Simulation summary

beta-gallium sesquioxide (space group No. 12), gallium monovacancy (V_Ga), Ga_tet site, q = -3, direction-averaged, no scattering from free electrons or holes by HSE06 (partly with r²SCAN force constants) + T-matrix and Boltzmann transport (remark: the same calculation in r2SCAN missed its lab check on dopants that give free carriers; the defect's scattering is probably a little low; the change in the bonds probably reaches beyond the atoms calculated; a lower structure may have been missed; this charge state may not be the stable one) → lattice thermal conductivity at 300 K for a defect concentration of 1 × 10¹⁷ cm⁻³ 16.2 W m⁻¹ K⁻¹, lattice thermal conductivity κ$_{L}$ (300 K, 1e18 defects/cm³) 16.2 W m⁻¹ K⁻¹, κ$_{lat}$(300 K) at a defect concentration of 1×10¹⁹ cm⁻³ 15.5 W m⁻¹ K⁻¹, k$_{ph}$ (300 K, defect conc. 1e20 cm⁻³) 11.9 W m⁻¹ K⁻¹, 300 K lattice thermal conductivity at a defect density of 1E21 cm-3 5.75 W m⁻¹ K⁻¹
substitutional Nb_Ti at the 180° domain boundary on (100) in tetragonal PbTiO$_{3}$, SrTiO$_{3}$-clamped a and b axes, net charge +1 on the defect, crystal coordinates (0.5, 0.5, 0.5) in the non-polar parent cell, defect density on the wall 1 per 65 Å², wall moving as a whole flat front by r²SCAN on r²SCAN+rVV10 geometries (remark: not checked against measurements) → domain-wall motion barrier without the defect, for the same wall area 0.331 eV
an isolated pair of neutral B and S atoms, lowest electronic state found, relative to the separate atoms by scalar-relativistic Hartree-Fock (remark: not checked against measurements) → two-body interaction energy at 0.07 Å separation 10368.6 eV, two-body interaction energy at 0.1 Å separation 6159.2 eV, two-body interaction energy at 0.125 Å separation 4336.2 eV, two-body interaction energy at 0.15 Å separation 3214.6 eV, two-body interaction energy at 0.2 Å separation 1963.6 eV, two-body interaction energy at 0.25 Å separation 1297.3 eV
single gas-phase pair of neutral O and Sr atoms, head-on approach along the lowest potential curve found, at the stated c.m. energy by scalar-relativistic MP2 (remark: not checked against measurements) → minimum internuclear distance at a collision energy of 1 eV 1.430 Å, minimum internuclear distance at a collision energy of 3 eV 1.373 Å, minimum internuclear distance at a collision energy of 10 eV 1.241 Å, minimum internuclear distance at a collision energy of 30 eV 1.061 Å, minimum internuclear distance at a collision energy of 100 eV 0.845 Å, minimum internuclear distance at a collision energy of 300 eV 0.643 Å
H-covered TiN(100) at a coverage of 5.6 H atoms/nm², starting from the clean surface, in-plane supercell area: 0.71 nm2 by r²SCAN+rVV10 (remark: a rebuilt layer, which a real surface needn't reach) → q_H from Bader charge analysis, averaged over added H with 1 N in the first coordination shell 0.36 e, mean H-N bond length for added H bonded to 1 N 1.019 Å
S⁻ production by DEA to gas-phase WOS$_{2}$ with WOS as the neutral fragment by B2GP-PLYP-D3(BJ)//ωB97X-D3(BJ) (remark: not checked against measurements; a ground state's spin is unsure) → thermochemical reaction threshold ΔE(0 K) 2.93 eV
cyclo[CCHCHCHCHCH] adsorbed on Pt(111) by RPBE//rev-vdW-DF2 (remark: the same calculation in rev-vdW-DF2 missed its lab check) → ΔE$_{form}$ (ref. CH$_{4}$(g) and H$_{2}$(g)) 8.08 eV
InGaZnO$_{4}$ (amorphous, low density, 4.75 g/cm³), Zn atom (bonded to 4 O; 3.36 Å from the defect) at an O vacancy holding one H (charge +1; as H on metal; the missing O was bonded to 1 In and 3 Zn; nearest metals Zn at 1.9 Å, In at 1.9 Å, Zn at 2.0 Å, Zn at 3.1 Å and Zn at 3.2 Å) by LAK on r²SCAN geometries (remark: such values missed their lab check; a learned potential made the glass) → C_Q (e²qQ/h) of ⁶⁷Zn -22.4 MHz
reaction [Ti(C$_{6}$H$_{4}$O$_{2}$)(OH)$_{2}$(H$_{2}$O)$_{2}$](aq) ⇌ [Ti(C$_{6}$H$_{4}$O$_{2}$)(OH)$_{3}$(H$_{2}$O)]⁻(aq) + H⁺(aq), ligand, in any protonation state: catecholate by ωB97M-V/SMD//B3LYP-D4 with 12 explicit outer waters (remark: this method missed its lab check; the method's mean absolute error on like measurements is 1.6 log units) → pKa (25 °C) 1.4, standard Gibbs free energy of reaction at 25 °C 8.3 kJ mol⁻¹
electron-induced heterolytic cleavage of gas-phase Te(OH) into the Te cation and the OH anion by PBE0-D3(BJ)//ωB97X-D3(BJ) (remark: not checked against measurements) → thermochemical reaction threshold ΔE(0 K) 10.00 eV
a-HfO$_{2}$ slab with 6.7 surface OH per nm², (cyclopentadienyl)tris(dimethylamido)hafnium adsorbed on a full inhibitor layer of acetic acid (bound by AcOH + OH* → C2H3O2* + H2O; 6.7 per nm²), 1.19 nm² periodic slab model by transition-state theory on r²SCAN+rVV10 (remark: not checked against measurements; one patch of a glass that a learned potential made; with estimated vibrations) → Arrhenius activation energy of molecular desorption at 250 °C 0.84 eV, log10(A$_{des}$ / s⁻¹) for molecular desorption at 250 °C 19.1, 150 °C rate constant for desorption as the intact molecule, as log10(k/s⁻¹) 9.1, 250 °C rate constant for desorption as the intact molecule, as log10(k/s⁻¹) 11.0, 350 °C rate constant for desorption as the intact molecule, as log10(k/s⁻¹) 12.3
methylated amorphous SiO$_{2}$ with 2.8 Si-CH$_{3}$/nm² and 1.4 OH/nm² (model of SiOCH), full inhibitor layer of acetylacetone (enol) (bound by Hacac + OH* → C5H7O2* + H2O), 1.45 nm² supercell, coverage of 0.7 molecules/nm² by r²SCAN+rVV10 (remark: another form might fill its gaps; one patch of a glass that a learned potential made; the slab may have a lower form; this layer may not form) → mean oxygen-silicon bond length to the surface 1.80 Å, Bader charge of the largest adsorbed moiety of a molecule, averaged over the molecules -0.82 e, change in cell dipole moment relative to the uninhibited surface, positive with the positive end outward 0.59 e Å